At the r²SCAN level, the (010) orthorhombic Rh$_2$Ti surface in Pnma, orthorhombic (8.2 Å film) shows a mean distance to the nearest neighbour of 2.484 Å, a distance between the film's outermost nuclei of 6.096 Å and a shortest distance between two atoms of 2.438 Å. At the DFT-LDA level, tetragonal Hf$_2$InPt$_2$Sb in I$\bar{4}$2d, tetragonal (remark: doubtful) shows a mean electron effective mass of 0.78 electron masses. At the r²SCAN level, In on the Sn site in cubic CaF$_6$Sn in Fm$\bar{3}$m, cubic (1 in 4) shows a net spin moment of the cell of 1.001 μB and a largest spin moment on one atom of 0.125 μB. At the r²SCAN+D3(BJ)-ATM level, Hf on the Y site in orthorhombic CuO$_3$Y in Pnma, orthorhombic (1 in 8) (remark: doubtful: the moment doesn't fit the electron count, so bands are partly filled on this k-mesh) shows a net spin moment of the cell of 0.860 μB and a largest spin moment on one atom of 0.089 μB.